Simulation summary

crystal  space group  case  theory  remark  result
CoPd5  Cmmm  -  DFT (r2SCAN)  -  density of states within about 0.2 eV of the Fermi level 0.957 states/eV per atom; spin polarisation near the Fermi level -48.39 %; shear modulus (Hill average) 58.97 GPa; Young's modulus (Hill average) 159.2 GPa; largest spin moment on one atom 2.378 μB; Poisson's ratio (Hill average) 0.350
Ba2GaSe  Cmcm  -  vdW-DF-C09  -  density of states within about 0.2 eV of the Fermi level 0.644 states/eV per atom
Sc4RhAu2Ag  R-3m  -  N12  -  density of states within about 0.2 eV of the Fermi level 0.851 states/eV per atom
L12 AuCu3  Pm-3m  -  WC  -  density of states within about 0.2 eV of the Fermi level 0.266 states/eV per atom; mean Fermi velocity 8.551 10⁵ m/s
Ta2MoGe2Si4 (001) surface  C2  19.8 Å slab  HISS+SOC  -  density of states within about 0.2 eV of the Fermi level 0.340 states/eV per atom
CuGe2P3 (100) surface  Imm2  7.6 Å slab  DFT (LDA)  -  density of states within about 0.2 eV of the Fermi level 0.218 states/eV per atom
Co4NiAl5 (110) surface  P4/mmm  4.0 Å slab  hybrid DFT (HSE06)  -  density of states within about 0.2 eV of the Fermi level 0.406 states/eV per atom
MgZrRh  P4/nmm  -  DFT (r2SCAN)  -  density of states within about 0.2 eV of the Fermi level 0.509 states/eV per atom
SrPdSb (100) surface  I41md  6.7 Å slab  TASK  doubtful  density of states within about 0.2 eV of the Fermi level 0.638 states/eV per atom
Mg5Bi (10-10) surface  R32  9.6 Å slab  hybrid DFT (HSE06)  -  density of states within about 0.2 eV of the Fermi level 0.406 states/eV per atom
BaAg2Bi2  P21/m  -  SCAN+rVV10  -  density of states within about 0.2 eV of the Fermi level 0.355 states/eV per atom
Sc6Au5Ga (010) surface  Cmmm  7.1 Å slab  optB88-vdW  doubtful  density of states within about 0.2 eV of the Fermi level 0.916 states/eV per atom
ZrRuIn  -  (010) film, about 12 Å thick ({001} on the underlying tetragonal axes)  HSE12s  -  density of states within about 0.2 eV of the Fermi level 0.710 states/eV per atom
Ge3Te4  C2/m  (001) surface, 12.4 Å film  DFT (r2SCAN)  -  density of states within about 0.2 eV of the Fermi level 0.358 states/eV per atom
Ti2Rh3Cu (10-10) surface  P-3m1  11.1 Å slab  SOGGA  -  density of states within about 0.2 eV of the Fermi level 0.634 states/eV per atom
TaNiCu  P-6m2  (11-20) surface, 4.1 Å film  WC  -  density of states within about 0.2 eV of the Fermi level 1.017 states/eV per atom